Simulation summary

rhombohedral ordered Hf0.5Zr0.5Se2 (R-3m, No. 166), biaxial ε_∥ = -1%, (0001) plane / PBEsol / DOS at E_F 0.381 states/eV per atom / strain energy per atom 3.358 meV per atom / average in-plane normal stress (+ tensile, − compressive) -2.459 GPa
rhombohedral Al4C2Ge (R3m, No. 160), at a pressure of 3 GPa / PBE / DOS at E_F 0.245 states/eV per atom
orthorhombic Si2VZr (Cmmm, No. 65) / PBE / DOS at E_F 0.535 states/eV per atom / mean Fermi velocity ⟨v_F⟩ 3.877 10⁵ m/s
RuSi2 (Fm-3m) / PW91 / DOS at E_F 0.932 states/eV per atom
orthorhombic Re2SnV (Ama2, No. 40) / revPBE / DOS at E_F 0.838 states/eV per atom
Ga2NP (P3m1), +1.5% biaxial strain in the (0001) plane / WC / DOS at E_F 0.091 states/eV per atom
CaCu5-type Cu5La / PW91 / DOS at E_F 0.658 states/eV per atom
monoclinic ordered Ge0.375Sn0.375Si0.25 (Cm, No. 8) / vdW-DF2 / DOS at E_F 0.076 states/eV per atom